Calculated properties

With r2SCAN, we obtain for monoclinic Ba3Mg2In4 [C2/m] a spectral reflectance R(λ) at 450 nm of 51 %, a spectral reflectance R(λ) at 550 nm of 50 %, a spectral reflectance R(λ) at 633 nm of 51 % and a spectral reflectance R(λ) at 650 nm of 53 %.